| crystal | system | theory | remark | result |
|---|---|---|---|---|
| a-HfO2 with a surface OH coverage of 6.7 per nm² | reaction MoCl5 → MoCl4* + Cl* at a full inhibitor layer of acetylacetone (enol) (bound by Hacac + OH* → C5H7O2* + H2O; 3.3 per nm²), less one molecule per cell,, 1.19 nm² slab cell, gas phase at 10 Pa | transition-state theory on rev-vdW-DF2//r2SCAN+rVV10 | not checked against measurements; from a constrained structure, not a true saddle; one patch of a glass that a learned potential made; other bonds change too; the product can fall back, so it assumes a further step that takes 1 s; the top may be a constrained point on the way into the layer; with estimated vibrations | log10 of the site-normalized net reaction rate in s⁻¹ at 250 °C, with competing channels neglected -1.7; log10 of the site-normalized net reaction rate in s⁻¹ at 400 °C, with competing channels neglected -4.3; log10 of the site-normalized net reaction rate in s⁻¹ at 550 °C, with competing channels neglected -6.0 |
| a-Al2O3 with a surface OH coverage of 7.2 per nm² | reaction O-H* + MoO2Cl2 → O-MoO2Cl* + HCl at a full inhibitor layer of acetylacetone (enol) (bound by Hacac + OH* → C5H7O2* + H2O; 3.6 per nm²), less one molecule per cell,, 1.11 nm² slab cell, gas phase at 10 Pa | transition-state theory on r2SCAN+rVV10 | not checked against measurements; from a constrained structure, not a true saddle; one patch of a glass that a learned potential made; the slab has a lower form; the top may be a constrained point on the way into the layer; with estimated vibrations | log10 of the site-normalized net reaction rate in s⁻¹ at 250 °C, with competing channels neglected 0.1; log10 of the site-normalized net reaction rate in s⁻¹ at 400 °C, with competing channels neglected 0.0; log10 of the site-normalized net reaction rate in s⁻¹ at 550 °C, with competing channels neglected 0.0 |
| Cu2O(100) with 5.6 bridging OH/nm² (model of native copper oxide) | reaction Hf(OiPr)4 → Hf(OiPr)3* + OiPr* (with further changes of bonds; Hf(OiPr)4 = tetraisopropoxohafnium), 1.43 nm² slab cell, gas phase at 10 Pa | transition-state theory on rev-vdW-DF2//r2SCAN+rVV10 | this method missed its lab check on sticking probabilities; a lower path may exist; crowded by its periodic images; includes a rearrangement of the surface; other bonds change too; the product can fall back, so it assumes a further step that takes 1 s; with estimated vibrations | log10 of the site-normalized net reaction rate in s⁻¹ at 150 °C, with competing channels neglected -2.5; log10 of the site-normalized net reaction rate in s⁻¹ at 250 °C, with competing channels neglected -5.4; log10 of the site-normalized net reaction rate in s⁻¹ at 350 °C, with competing channels neglected -7.4; log10 of the site-normalized net reaction rate in s⁻¹ at 450 °C, with competing channels neglected -8.8 |
| amorphous Si3N4 with 4.3 NH2 and 4.3 NH per 100 Å² of surface | reaction ZrCp(NMe2)3 → ZrC11H23N3* (in which the surface's N-Si bond parts; ZrCp(NMe2)3 = (cyclopentadienyl)tris(dimethylamido)zirconium), 1.16 nm² slab cell, gas phase at 10 Pa | transition-state theory on HSE06-D3(BJ)//r2SCAN+rVV10 | r2SCAN+rVV10 missed its lab check on sticking probabilities; its edge-sharing tetrahedra may be unusually reactive; one patch of a glass that a learned potential made; other bonds change too; the slab has a lower form; with estimated vibrations | log10 of the site-normalized net reaction rate in s⁻¹ at 150 °C, with competing channels neglected -10.1; log10 of the site-normalized net reaction rate in s⁻¹ at 250 °C, with competing channels neglected -9.0; log10 of the site-normalized net reaction rate in s⁻¹ at 350 °C, with competing channels neglected -8.2; log10 of the site-normalized net reaction rate in s⁻¹ at 450 °C, with competing channels neglected -7.7 |
| bare TiN(100) | reaction Mo(PhEt)2 → Mo(PhEt)* + PhEt* (Mo(PhEt)2 = bis(ethylbenzene)molybdenum) at a full inhibitor layer of acetic acid (bound by AcOH → C2H3O2* + ½ H2; 5.6 per nm²), 1.78 nm² cell, gas at 10 Pa | transition-state theory on r2SCAN+rVV10 | not checked against measurements; from a constrained structure, not a true saddle; its electronic state is in doubt; the final products' energy is unknown; with estimated vibrations | log10 of the site-normalized net reaction rate in s⁻¹ at 150 °C, with competing channels neglected -77.5; log10 of the site-normalized net reaction rate in s⁻¹ at 250 °C, with competing channels neglected -63.0; log10 of the site-normalized net reaction rate in s⁻¹ at 350 °C, with competing channels neglected -53.2 |
| methylated a-SiO2 slab modeling SiOCH, bearing 2.8 Si-CH3 groups and 1.4 OH groups per nm² | reaction C4H10O3P* + H2O → BuPO3H2 + OH* at a full inhibitor layer of butylphosphonic acid (bound by BuPO3H2 + OH* → PC4H10O3* + H2O; 0.7 per nm²), 1.45 nm² slab cell, gas phase at 10 Pa | transition-state theory on optB88-vdW//r2SCAN+rVV10 | r2SCAN+rVV10 missed its lab check on layers' densities and losses; one patch of a glass that a learned potential made; the adsorbed product is no minimum; the products lie above the transition state; the saddle covers only an earlier part of the step; the slab may have a lower form | log10 of the site-normalized net reaction rate in s⁻¹ at 150 °C, with competing channels neglected -2.1; log10 of the site-normalized net reaction rate in s⁻¹ at 250 °C, with competing channels neglected -1.6; log10 of the site-normalized net reaction rate in s⁻¹ at 350 °C, with competing channels neglected -1.2; log10 of the site-normalized net reaction rate in s⁻¹ at 450 °C, with competing channels neglected -0.9 |
| W (110), bare | reaction Hf(NMe2)4 → C8H23HfN4* + H* (by C-H scission; Hf(NMe2)4 = tetrakis(dimethylamido)hafnium) at a full inhibitor layer of chlorotrimethylsilane (bound by SiMe3Cl → SiC3H9* + Cl*; 2.0 per nm²), 1.48 nm² slab cell, gas phase at 10 Pa | transition-state theory on optB88-vdW//r2SCAN+rVV10 | not checked against measurements; a product has no bond to the surface, and might desorb; assumes that the H is carried off; the inhibitors move aside, over an unknown barrier; with estimated vibrations | log10 of the site-normalized net reaction rate in s⁻¹ at 150 °C, with competing channels neglected -3.8; log10 of the site-normalized net reaction rate in s⁻¹ at 250 °C, with competing channels neglected -4.4; log10 of the site-normalized net reaction rate in s⁻¹ at 350 °C, with competing channels neglected -4.7 |
| Ru (0001), bare | reaction NH3 → NH2* + H*, 1.01 nm² slab cell, gas phase at 10 Pa | transition-state theory on r2SCAN+rVV10 | this method missed its lab check on sticking probabilities; assumes that the H is carried off | log10 of the site-normalized net reaction rate in s⁻¹ at 150 °C, with competing channels neglected -0.5; log10 of the site-normalized net reaction rate in s⁻¹ at 250 °C, with competing channels neglected 1.8; log10 of the site-normalized net reaction rate in s⁻¹ at 350 °C, with competing channels neglected 2.3; log10 of the site-normalized net reaction rate in s⁻¹ at 450 °C, with competing channels neglected 2.2 |